HISS gives Cr1 W3 (Cmmm) a mean density of states in a window of roughly ±0.2 eV centred on EF of 0.311 states/eV per atom and a mean carrier speed at the Fermi energy of 7.346 10⁵ m/s.
optB88-vdW predicts that CsZn4BiAs2 (P4/mmm) (at 2 GPa) has a mean density of states in a window of roughly ±0.2 eV centred on EF of 0.154 states/eV per atom.